DFT results

Formula  Space group  System  Method  Remark  Result
WPt5  Amm2  -  r²SCAN  -  calculated density 20.86 g/cm3; average distance from each atom to its closest neighbor 2.732 Å; a-axis lattice constant 4.556 Å; unit cell dimension b 2.793 Å; c lattice constant 14.50 Å; average distance from the Pt site to its 12 nearest neighbors 2.797 Å
Ba2Ag2ZnO2S2  I4/mmm  -  TASK  -  hole conductivity effective mass (directional harmonic mean) 0.766 mₑ
Cu9InSn2  P-6m2  constrained to the Ag9InSn2 lattice  AM05  -  density of states N(E) averaged over approximately E_F ± 0.4 eV 0.341 states/eV per atom
TiWPd2Si2  P2_1/m  constrained to the TiWNi2Si2 lattice  r²SCAN  -  density of states N(E) averaged over approximately E_F ± 0.4 eV 0.504 states/eV per atom
Mo2Ir3Co3  P-6m2  -  mTASK  doubtful  net magnetic moment μ 0.50 μ_B/atom
Ba2FeH6  Fm-3m  -  PBE0  -  photon energy at which the absorption coefficient reaches 10 μm⁻¹ 5.532 eV; optical reflectance for 589 nm light 10.53 %; 589 nm refractive index 1.961; extinction coefficient k at 589 nm 0.000; 193 nm refractive index 2.516; extinction coefficient k at 193 nm 0.292
SiBiSe3  R-3  -  rev-vdW-DF2  -  effective mass of electrons 0.14 mₑ
Ru2Pd8Ga  C2/m  -  BEEF-vdW  doubtful: it includes the strain energy of another functional's geometry  formation enthalpy -0.02 eV atom⁻¹
MnGe4  Fmmm  -  GGA-PBEsol  -  mean atomic volume 16.7 Å³ per atom
NaBaHgBi  F-43m  +1.5% biaxial strain in the (111) plane  HSE  -  computed bandgap energy 1.03 eV
W3Se3S2Te  Cm  sheared by +6.75% between the [100] and [010] axes  r2SCAN+D3(BJ)  -  effective mass of electrons 0.64 mₑ
Cu2GaAlSe4  Ama2  -  r²SCAN  -  configurational energy (I-42m ordering taken as zero) 34.98 meV/atom
Ca2Nb2Ni11Pd  I4/mmm  -  SevenNet-0 (machine-learned potential)  -  mean atomic volume 13.7 Å³ per atom
HfNb2CrC4  C2/m  -  MACE-MPA-0 (machine-learned potential)  -  B_0 268 GPa
MnPtS2  R-3m  -  LDA  -  net magnetic moment μ 0.45 μ_B/atom
Ta3Nb3Pt2  Pmm2  -  PET-OMat-S (machine-learned potential)  -  formation enthalpy -0.44 eV atom⁻¹